amorphous ternary oxide containing gallium and zinc in a mole ratio of 5 to 1, Ga atom (bonded to 4 O; 2.87 Å from the defect) at interstitial H (charge -1; as H on metal; nearest metals Ga at 1.6 Å, Zn at 2.2 Å, Zn at 2.8 Å, Ga at 2.9 Å and Ga at 3.0 Å) / r²SCAN (remark: not checked against measurements; a learned potential made the glass; usually not the lowest form at this charge; without the cell's charged background, about 0.2 eV higher per unit of positive charge; with the core hole its sign may differ) / Ga 1s XPS binding energy shift (initial-state approximation) referenced to the mean of all Ga sites in the defect-free film: 0.40 eV / change in the atom's initial-state Ga 1s binding energy on introducing the defect: 0.00 eV
amorphous ternary oxide containing indium and gallium in a mole ratio of 2 to 1, Ga atom (bonded to 4 O; to 5 O without the defect; 3.39 Å from the defect) at an O vacancy holding one H (charge -1; as H on metal; the missing O was bonded to 1 In and 2 Ga; nearest metals In at 1.5 Å, Ga at 2.1 Å, Ga at 2.1 Å, In at 3.2 Å and Ga at 3.4 Å) / r²SCAN (remark: not checked against measurements; a learned potential made the glass; the structure isn't a minimum in HSE06; it may ionize in a larger cell; metals trap two of the electrons, and in HSE06 such forms are almost never as stable as charge +1; without the cell's charged background, about 0.2 eV higher per unit of positive charge; with the core hole its sign may differ) / Ga 1s XPS binding energy shift (initial-state approximation) referenced to the mean of all Ga sites in the defect-free film: -0.26 eV / change in the atom's initial-state Ga 1s binding energy on introducing the defect: 0.11 eV
amorphous In-Ga oxide (In:Ga = 1:5), Ga atom (bonded to 5 O; 2.40 Å from the defect) at an O vacancy holding two H (charge +2; as one H on metal and a hydroxyl; the missing O was bonded to 3 Ga; nearest metals Ga at 1.9 Å, Ga at 1.9 Å, Ga at 3.1 Å, Ga at 3.8 Å and Ga at 3.9 Å) / r²SCAN (remark: not checked against measurements; a learned potential made the glass; without the cell's charged background, about 0.2 eV higher per unit of positive charge; with the core hole its sign may differ) / Ga 1s XPS binding energy shift (initial-state approximation) referenced to the mean of all Ga sites in the defect-free film: 0.50 eV / change in the atom's initial-state Ga 1s binding energy on introducing the defect: 0.52 eV
a-InGaZnO (In:Ga:Zn = 1:2:1), Ga atom (bonded to 5 O; 3.08 Å from the defect) at interstitial H (charge -1; as a hydroxyl; nearest metals Ga at 2.5 Å, In at 2.7 Å, In at 3.0 Å, Ga at 3.1 Å and Zn at 3.1 Å) / r²SCAN (remark: not checked against measurements; a learned potential made the glass; it may ionize in a larger cell; metals trap two of the electrons, and in HSE06 such forms are almost never as stable as charge +1; without the cell's charged background, about 0.2 eV higher per unit of positive charge; with the core hole its sign may differ) / Ga 1s XPS binding energy shift (initial-state approximation) referenced to the mean of all Ga sites in the defect-free film: -0.09 eV / change in the atom's initial-state Ga 1s binding energy on introducing the defect: -0.01 eV
amorphous ternary oxide containing gallium and zinc in a mole ratio of 1 to 1, Ga atom (bonded to 5 O; 3.31 Å from the defect) at interstitial H (charge -1; as a hydroxyl; nearest metals Zn at 2.3 Å, Zn at 2.5 Å, Zn at 2.6 Å, Zn at 2.6 Å and Ga at 2.8 Å) / r²SCAN (remark: not checked against measurements; a learned potential made the glass; metals trap two of the electrons; without the cell's charged background, about 0.2 eV higher per unit of positive charge; with the core hole its sign may differ) / Ga 1s XPS binding energy shift (initial-state approximation) referenced to the mean of all Ga sites in the defect-free film: 0.11 eV / change in the atom's initial-state Ga 1s binding energy on introducing the defect: 0.04 eV
a-InGaZnO (In:Ga:Zn = 1:4:1), Ga atom (bonded to 4 O; to 5 O without the defect; 2.58 Å from the defect) at an O vacancy (charge 0; the missing O was bonded to 3 Ga; nearest metals Ga at 1.5 Å, Ga at 1.6 Å, Ga at 2.6 Å, Ga at 3.5 Å and Zn at 3.5 Å) / r²SCAN (remark: not checked against measurements; a learned potential made the glass; with the core hole its sign may differ) / Ga 1s XPS binding energy shift (initial-state approximation) referenced to the mean of all Ga sites in the defect-free film: -0.09 eV / change in the atom's initial-state Ga 1s binding energy on introducing the defect: 0.40 eV
amorphous Ga$_2$O$_3$ (a-Ga$_2$O$_3$), Ga atom (bonded to 4 O; to 5 O without the defect; 2.22 Å from the defect) at an O vacancy holding one H (charge +1; as H on metal; the missing O was bonded to 3 Ga; nearest metals Ga at 1.9 Å, Ga at 2.2 Å, Ga at 2.6 Å, Ga at 2.7 Å and Ga at 2.9 Å) / r²SCAN (remark: not checked against measurements; a learned potential made the glass; without the cell's charged background, about 0.2 eV higher per unit of positive charge; with the core hole its sign may differ) / Ga 1s XPS binding energy shift (initial-state approximation) referenced to the mean of all Ga sites in the defect-free film: 0.46 eV / change in the atom's initial-state Ga 1s binding energy on introducing the defect: 0.46 eV
amorphous ternary oxide containing indium and gallium in a mole ratio of 1 to 1, Ga atom (bonded to 4 O; 2.53 Å from the defect) at an O vacancy with one H 2.1 Å away (charge -1; as H on metal; the missing O was bonded to 1 In and 2 Ga; the metals nearest to the vacant site are Ga at 1.4 Å, In at 1.7 Å, Ga at 2.5 Å, Ga at 3.4 Å and Ga at 3.4 Å) / r²SCAN (remark: not checked against measurements; a learned potential made the glass; the structure isn't a minimum in HSE06; metals trap two of the electrons, and in HSE06 such forms are almost never as stable as charge +1; without the cell's charged background, about 0.2 eV higher per unit of positive charge; with the core hole its sign may differ) / Ga 1s XPS binding energy shift (initial-state approximation) referenced to the mean of all Ga sites in the defect-free film: -0.01 eV / change in the atom's initial-state Ga 1s binding energy on introducing the defect: -0.02 eV
amorphous ternary oxide containing indium and gallium in a mole ratio of 1 to 2, Ga atom (bonded to 5 O; to 6 O without the defect; 3.94 Å from the defect) at an O vacancy (charge +2; the missing O was bonded to 1 In and 2 Ga; nearest metals Ga at 2.1 Å, Ga at 2.2 Å, In at 2.9 Å, In at 3.3 Å and Ga at 3.4 Å) / r²SCAN (remark: not checked against measurements; a learned potential made the glass; without the cell's charged background, about 0.2 eV higher per unit of positive charge; with the core hole its sign may differ) / Ga 1s XPS binding energy shift (initial-state approximation) referenced to the mean of all Ga sites in the defect-free film: 0.71 eV / change in the atom's initial-state Ga 1s binding energy on introducing the defect: 0.65 eV
a-InGaZnO (In:Ga:Zn = 2:3:1), Ga atom (bonded to 5 O; 2.87 Å from the defect) at interstitial H (charge +1; as a hydroxyl; nearest metals Ga at 2.5 Å, In at 2.6 Å, Ga at 2.7 Å, In at 2.9 Å and Ga at 2.9 Å) / r²SCAN (remark: not checked against measurements; a learned potential made the glass; without the cell's charged background, about 0.2 eV higher per unit of positive charge; with the core hole its sign may differ) / Ga 1s XPS binding energy shift (initial-state approximation) referenced to the mean of all Ga sites in the defect-free film: 0.37 eV / change in the atom's initial-state Ga 1s binding energy on introducing the defect: 0.14 eV
amorphous ternary oxide containing indium and gallium in a mole ratio of 3 to 1, Ga atom (bonded to 4 O; to 5 O without the defect; 2.68 Å from the defect) at interstitial H (charge +1; as a hydroxyl; nearest metals Ga at 2.5 Å, In at 2.5 Å, Ga at 2.7 Å, In at 2.7 Å and Ga at 3.0 Å) / r²SCAN (remark: not checked against measurements; a learned potential made the glass; includes a lasting rearrangement of the glass; without the cell's charged background, about 0.2 eV higher per unit of positive charge; with the core hole its sign may differ) / Ga 1s XPS binding energy shift (initial-state approximation) referenced to the mean of all Ga sites in the defect-free film: -0.02 eV / change in the atom's initial-state Ga 1s binding energy on introducing the defect: 0.33 eV
amorphous InGaZnO$_4$ cooled from the melt at 3 K/ps, Ga atom (bonded to 4 O; 3.83 Å from the defect) at an O vacancy holding one H (charge -1; as H on metal; the missing O was bonded to 2 In and 1 Zn; nearest metals In at 1.8 Å, In at 1.9 Å, Zn at 2.2 Å, Ga at 3.3 Å and Zn at 3.5 Å) / r²SCAN (remark: not checked against measurements; a learned potential made the glass; it may ionize in a larger cell; metals trap two of the electrons, and in HSE06 such forms are almost never as stable as charge +1; without the cell's charged background, about 0.2 eV higher per unit of positive charge; with the core hole its sign may differ) / Ga 1s XPS binding energy shift (initial-state approximation) referenced to the mean of all Ga sites in the defect-free film: 0.24 eV / change in the atom's initial-state Ga 1s binding energy on introducing the defect: 0.01 eV